First-principles data

## 3C-gallium phosphide, Rh_Ga, most stable geometry for each charge state
r2SCAN results
remark: the spin is unsure; not checked against measurements
elastic dipole P at charge -1, Fermi level at the valence band maximum, with Pij = P δij (positive for expansion of the host): -1.4 eV

## zincblende indium phosphide, Cd_In, most stable geometry for each charge state
r2SCAN results
elastic dipole P at charge -1, Fermi level at the valence band maximum, with Pij = P δij (positive for expansion of the host): -0.4 eV

## zincblende zinc selenide [F4̄3m], V_Se, most stable geometry for each charge state
DD-r²SCAN results
remark: not checked against measurements
elastic dipole P at charge +2, Fermi level at the valence band maximum, with Pij = P δij (positive for expansion of the host): 9.9 eV

## CaF₂ (calcium fluoride) [Fm3̄m], Crᵢ, minimum-energy geometry along the jump path
PBEsol results
remark: depends on the cell's size; the supercell may bias an open shell's anisotropy; not checked against measurements
elastic dipole P at charge +1, Fermi level at the valence band maximum, with Pij = P δij (positive for expansion of the host): 7.4 eV

## c-boron arsenide, Ge_B, most stable geometry for each charge state
r2SCAN results
remark: not checked against measurements
elastic dipole P at charge +1, Fermi level at the valence band maximum, with Pij = P δij (positive for expansion of the host): 14.4 eV

## zinc-blende GaSb [F-43m], Si on Sb's site, in its lowest form at each charge
DD-r²SCAN results
remark: not checked against measurements
elastic dipole P at charge -1, Fermi level at the valence band maximum, with Pij = P δij (positive for expansion of the host): -5.6 eV